DFT results

1. YHBr2 [P63/mmc], +1.2% biaxial strain in the (0001) plane: r2SCAN+D3(BJ) ΔE vs. the undeformed cell 2.384 meV/atom, half-trace of the in-plane stress tensor (compression negative) 1.408 GPa
2. trigonal Ti$_{2}$VC$_{2}$Si [P3m1]: vdW-DF2 electronic DOS in a window of about ±0.4 eV centered on the Fermi energy 0.437 states/eV per atom